At the r2SCAN+rVV10 level, the band of the antisymmetric C-H stretch of CH3 bonded to N (the lower in wavenumber of 2 such; 2 modes per cell) at the reacting site after the step O-H* + SiMe2(NMe2)2 → O-SiMe2(NMe2)* + HNMe2 on hydroxylated α-cristobalite SiO2(101) (single silanols, 4.9 OH/nm²) (1.6 nm² per periodic cell) (remark: such values missed their lab check in r2SCAN+rVV10; the product may have lower forms) shows a harmonic wavenumber of the band's lowest mode of 3042 cm-1 and a harmonic wavenumber of the band's highest mode of 3048 cm-1. At the r2SCAN+rVV10 level, the band of the symmetric C-H stretch of CH3 bonded to N (6 modes per cell) at the reacting site after the step O-H* + Hf(NMe2)4 → O-Hf(NMe2)3* + HNMe2 on dimerized Ge(100)-(2×1) slab with one Ge–OH and one Ge–H bond per dimer (all Ge–OH on the same side of the row) (1.3 nm² per periodic cell) (remark: the product may have lower forms) shows a harmonic wavenumber of the band's lowest mode of 2921 cm-1, a harmonic wavenumber of the band's highest mode of 2940 cm-1, a harmonic wavenumber (as seen by a field normal to the surface) of 2937 cm-1 and a harmonic wavenumber (as seen by a field parallel to the surface) of 2929 cm-1. According to r2SCAN+rVV10, the band of the antisymmetric deformation of CH3 bonded to C (2 modes per cell) at the reacting site after the step OH* + EtSH → SEt* + H2O on hydroxylated monoclinic HfO2(-111), with 2.3 terminal OH and 2.3 bridging OH per nm² (1.3 nm² cell) (remark: such values missed their lab check in r2SCAN+rVV10; the product may have lower forms) has a harmonic wavenumber of the band's lowest mode of 1469 cm-1, a harmonic wavenumber of the band's highest mode of 1476 cm-1, a harmonic wavenumber (as seen by a field normal to the surface) of 1469 cm-1 and a harmonic wavenumber (as seen by a field parallel to the surface) of 1475 cm-1. According to r2SCAN+rVV10, the band of the umbrella of CH3 bonded to Si (3 modes per cell) at the reacting site after the step O-H* + SiMe3(NMe2) → O-SiMe3* + HNMe2 on dimerized Si(100)-(2×1) slab with one Si–OH and one Si–H bond per dimer (all Si–OH on the same side of the row) (1.2 nm² per periodic cell) (remark: the product may have lower forms) has a harmonic wavenumber of the band's lowest mode of 1261 cm-1 and a harmonic wavenumber of the band's highest mode of 1270 cm-1. According to r2SCAN+rVV10, the band of the rock of CH3 bonded to O (6 modes per cell) at the reacting site after the step O-H* + Hf(OMe)4 → O-Hf(OMe)3* + MeOH on (0001)-oriented α-Al2O3 with a hydroxylated surface (15.3 bridging OH sites/nm²) (1.4 nm² per periodic cell) (remark: such values missed their lab check in r2SCAN+rVV10; the product may have lower forms) has a harmonic wavenumber of the band's lowest mode of 1171 cm-1 and a harmonic wavenumber of the band's highest mode of 1183 cm-1. At the r2SCAN+rVV10 level, the band of the rock of NH2 bonded to Si (5 modes per cell) at the reacting site before the step N-H* + Hf(NEtMe)4 → N-Hf(NEtMe)3* + HNEtMe on (0001) surface of β-Si3N4 bearing 6.0 NH2 and 6.0 NH per square nanometer (1.5 nm² per periodic cell) (remark: such values missed their lab check in r2SCAN+rVV10) shows a harmonic wavenumber of the band's lowest mode of 852 cm-1 and a harmonic wavenumber of the band's highest mode of 909 cm-1. According to r2SCAN+rVV10, the band of the scissor of NH2 bonded to Al (6 modes per cell) on NH2/H-terminated AlN(10-10) (one NH2 on each surface Al, one H on each surface N) (0.9 nm² per periodic cell) has a harmonic wavenumber of the band's lowest mode of 1560 cm-1 and a harmonic wavenumber of the band's highest mode of 1593 cm-1.